Computed values

We ran PBEsol at r²SCAN's lattice on a C–Si defect pair (C_P–Si_In) in zinc-blende InP (charge 0, C3v symmetry, local vibrational mode: the 2nd highest of 6 found about its light atoms, 2-fold degenerate) (remark: further local modes may be missing) and found that its harmonic vibrational frequency (64-site supercell, single k-point) is 475 cm^-1.